Within DFT (PBEsol), rhombohedral Sr2AsCl in #166 (ε_biax = +1% in the (0001) plane) (remark: without LO-TO splitting) is found to have a maximum zone-center phonon frequency (no LO-TO splitting) of 161 cm⁻¹.
monoclinic SnHgCu2Se3Te in #8 (ε_biax = -0.5% in the (010) plane) was studied in r2SCAN meta-GGA (remark: without LO-TO splitting), where its maximum zone-center phonon frequency (no LO-TO splitting) equals 222 cm⁻¹.
Within r2SCAN meta-GGA, monoclinic Cu8RhNi in #10 (remark: without LO-TO splitting) is found to have a maximum zone-center phonon frequency (no LO-TO splitting) of 267 cm⁻¹.
Within PET-OMat-S (machine-learned potential), tetragonal Al2In2SbAs3 in #115 (remark: without LO-TO splitting) is found to have a maximum zone-center phonon frequency (no LO-TO splitting) of 340 cm⁻¹.
Within DFT (PBEsol), orthorhombic IST (In3SbTe2) in #71 (under 1.5 GPa pressure) (remark: without LO-TO splitting) is found to have a maximum zone-center phonon frequency (no LO-TO splitting) of 137 cm⁻¹.
Within EAM (force field), tetragonal CuNiTi4 in #123 (remark: doubtful: it relaxed to a cell whose proportions differ from the given one's by over 8%; without LO-TO splitting) is found to have a maximum zone-center phonon frequency (no LO-TO splitting) of 275 cm⁻¹.
Within r2SCAN meta-GGA, GaAlN2 in R-3m (remark: without LO-TO splitting) is found to have a maximum zone-center phonon frequency (no LO-TO splitting) of 716 cm⁻¹.
Within r2SCAN meta-GGA, Cd2GeTe4 in I-4 (on the lattice of Hg2GeTe4) (remark: without LO-TO splitting) is found to have a maximum zone-center phonon frequency (no LO-TO splitting) of 233 cm⁻¹.
Within DFT (PBEsol), cubic InCu4Mg in #216 (remark: without LO-TO splitting) is found to have a maximum zone-center phonon frequency (no LO-TO splitting) of 314 cm⁻¹.
monoclinic SnZnCu2Se3S in #8 (with the lattice vectors of Cu2CdSnSe3S) was studied in DFT (PBEsol) (remark: without LO-TO splitting), where its maximum zone-center phonon frequency (no LO-TO splitting) equals 277 cm⁻¹.
Within BEEF-vdW, cubic SnCuAuMg in #216 (with the lattice vectors of MgNiCuSn) (remark: without LO-TO splitting) is found to have a maximum zone-center phonon frequency (no LO-TO splitting) of 267 cm⁻¹.
tetragonal In2Pt2CdMg in #115 ((001) biaxial strain, ε∥ = +2%, ε⊥ = 0) was studied in DFT (PBEsol) (remark: without LO-TO splitting), where its maximum zone-center phonon frequency (no LO-TO splitting) equals 233 cm⁻¹.
Within DFT (PBEsol), HfNb2Si2C5 in R3m (remark: without LO-TO splitting) is found to have a maximum zone-center phonon frequency (no LO-TO splitting) of 812 cm⁻¹.
Within r2SCAN meta-GGA, TiCo2Al2 in I4/mmm (at 2 GPa) (remark: doubtful; without LO-TO splitting) is found to have a maximum zone-center phonon frequency (no LO-TO splitting) of 351 cm⁻¹.
hexagonal AcCsO2 in #194 was studied in DFT (PBEsol) (remark: without LO-TO splitting), where its maximum zone-center phonon frequency (no LO-TO splitting) equals 393 cm⁻¹.
Within r²SCAN+rVV10, rhombohedral SnPS3 in #148 (under uniaxial strain of -3% in the [11-20] direction) (remark: doubtful: the cells may differ in a second way, such as a distortion that only some of them made, so their differences needn't come from the stated change; without LO-TO splitting) is found to have a maximum zone-center phonon frequency (no LO-TO splitting) of 588 cm⁻¹.